schuetteite (Hg3SO6) (P3121): theory against experiment

Lattice constant c. Calculations give 10.01 Å with r2SCAN+D3(BJ). In the lab it is 9.98 Å (X-ray diffraction) and 10.017 Å (X-ray diffraction).